Calculations on a hafnium–boron defect pair (Hf<sub>Al</sub>–B<sub>Al</sub>) in wurtzite AlN (P6<sub>3</sub>mc) (charge +1, C1 symmetry, local vibrational mode: the 2nd highest of 2, mostly of atoms other than the defect's B, in a phonon gap) with r²SCAN yield a fraction of the mode's kinetic energy on one N atom 1.68 Å from the defect B atom of 0.30, a fraction of the mode's kinetic energy on one N atom 1.64 Å from the defect B atom of 0.12, a fraction of the mode's kinetic energy on one N atom 1.67 Å from the defect B atom of 0.11 and a fraction of the mode's kinetic energy on one N atom 1.70 Å from the defect B atom of 0.09.

With r²SCAN, we obtain for Mg on Ga's site next to N on As's site in zinc-blende GaAs (F-43m) (charge -1, C3v symmetry, local vibrational mode: the 3rd highest of 3) a fraction of the mode's kinetic energy on an As atom 2.62 Å from the defect's Mg (2nd largest fraction among 3 such atoms) of 0.04, a KE(As)/KE(mode) for As at 2.62 Å from defect Mg (3rd highest ratio of 3 such atoms) of 0.04 and an angular deviation from ⟨111⟩ of the motion of the magnesium atom in the defect of 1 degrees.

With r²SCAN, we obtain for B on Ga's site next to S on N's site in wurtzite GaN (P63mc) (charge +1, Cs symmetry, local vibrational mode: the 2nd highest of 8) a mode kinetic energy fraction on the defect B of 0.53, a mode kinetic energy fraction on N at 1.59 Å from the defect B atom (higher value of 2 such neighbors) of 0.11, a fractional contribution to the mode's kinetic energy from the smaller contributor of 2 nitrogen atoms 1.59 Å from the defect's boron of 0.10, a fraction of the mode's kinetic energy on one N atom 1.60 Å from the defect B atom of 0.06 and an angle of the mode eigenvector to the crystallographic c axis at the defect's boron atom of 22 degrees.

Calculations on a phosphorus–nitrogen defect pair (P<sub>In</sub>–N<sub>P</sub>) in ZB InP (charge 0, C3v symmetry, local vibrational mode: the 2nd highest of 7 found about its light atoms, 2-fold degenerate) with r²SCAN (remark: further local modes may be missing) yield a mode kinetic energy fraction on the defect P of 0.44, a fraction of the mode's kinetic energy on one P atom 2.28 Å from the defect P (largest among 3 such atoms) of 0.19, a fraction of the mode's kinetic energy on one P atom 2.28 Å from the defect P (2nd largest among 3 such atoms) of 0.17 and a proportion of the mode's vibrational kinetic energy localized on one P neighbor 2.28 Å from the P of the defect (3rd highest of 3 such neighbors) of 0.16.

Calculations on a carbon–bismuth defect pair (C<sub>Ge</sub>–Bi<sub>Ge</sub>) in diamond-cubic Ge (at the measured lattice, charge 0, C3v symmetry, local vibrational mode: the 2nd highest of 2) with r²SCAN (remark: the cell may be too small; less sure, as it changed much with one k-point) yield a mode kinetic energy fraction on the defect C of 0.65, a fraction of the mode's kinetic energy on a Ge atom 2.05 Å from the defect's C atom (largest fraction among 3 such atoms) of 0.05, a kinetic energy fraction of the mode localized on the 2nd largest contributor of the 3 Ge neighbors at 2.05 Å from the defect C of 0.05, a squared amplitude of the normalised mass-weighted eigenvector on a Ge atom 2.05 Å from the defect C, 3rd largest of 3 such values of 0.05 and an angular deviation from ⟨111⟩ of the motion of the carbon atom in the defect of 0 degrees.

Calculations on a sulfur–barium defect pair (S<sub>O</sub>–Ba<sub>Hf</sub>) in monoclinic HfO<sub>2</sub> (P2<sub>1</sub>/c) (charge +4, at a 3-fold site of O, C1 symmetry, local vibrational mode: the 2nd highest of 3, mainly a stretch of O-S) with r²SCAN yield a fraction of the mode's kinetic energy on one O atom 1.54 Å from the defect S atom of 0.59 and a mode kinetic energy fraction on the defect S of 0.35.

Calculations on O on P's site in zinc-blende GaP (F-43m) (charge -1, Cs symmetry, local vibrational mode: the only one) with r²SCAN yield a mode kinetic energy fraction on the defect O of 0.90, a higher of the kinetic energy distribution (KED) fractions for the 2 gallium atoms 1.93 Å from the defect's oxygen of 0.04, a lower of the kinetic energy distribution (KED) fractions for the 2 gallium atoms 1.93 Å from the defect's oxygen of 0.04 and an angular deviation from ⟨110⟩ of the motion of the oxygen atom in the defect of 0 degrees.

Calculations on Al on Ge's site next to P on Ge's site in alpha-quartz GeO2 (P3121) (charge 0, C1 symmetry, local vibrational mode: the 5th highest of 12, in a phonon gap) with r²SCAN yield a mode KE fraction on one nearby Ge of 0.02 and an angle of the mode eigenvector to the crystallographic c axis at the defect's phosphorus atom of 88 degrees.

With r²SCAN, we obtain for a nitrogen–hafnium defect pair (N<sub>O</sub>–Hf<sub>Al</sub>) in rhombohedral LaAlO<sub>3</sub> (charge +2, C1 symmetry, local vibrational mode: the only one found about its light atoms) a mode kinetic energy fraction on the defect N of 0.55, a fraction of the mode's kinetic energy on one O atom 1.53 Å from the defect N atom of 0.12, a mode KE fraction on one nearby O of 0.07, a fraction of the mode's kinetic energy on one Al atom 1.90 Å from the defect N atom of 0.06 and an angle of the mode eigenvector to the crystallographic c axis at the defect's nitrogen atom of 45 degrees.

Calculations on a silicon–copper defect pair (Si<sub>Zn</sub>–Cu<sub>Zn</sub>) in B4 ZnO (charge +1, C1 symmetry, local vibrational mode: the 5th highest of 6, mostly of atoms other than the defect's Si, in a phonon gap) with r²SCAN yield a mode kinetic energy fraction on O at 1.67 Å from the defect Si atom (higher value of 2 such neighbors) of 0.26, a fractional contribution to the mode's kinetic energy from the smaller contributor of 2 oxygen atoms 1.67 Å from the defect's silicon of 0.24, a fraction of the mode's kinetic energy on one O atom 1.63 Å from the defect Si atom of 0.19, a mode KE fraction on one nearby O of 0.07, a mode KE fraction on one nearby Zn of 0.02 and a mode kinetic energy fraction on the defect Si of 0.02.